First-principles data

| Formula | Symmetry | Functional | G0W0 quasiparticle lifetime of electrons 2 eV above the Fermi level [fs] | hot-electron inelastic mean free path at 2 eV calculated with G0W0 [nm] | hot-electron inelastic mean free path at 5 eV calculated with G0W0 [nm] | Quasihole lifetime at 2 eV from one-shot GW [fs] | hot-hole inelastic mean free path λh at 2 eV from one-shot GW [nm] |
|---|---|---|---|---|---|---|---|
| Nb₄AlC₂ | Cmcm | G₀W₀@r²SCAN | 8.5 | 2.3 | 0.6 | 8.7 | 1.9 |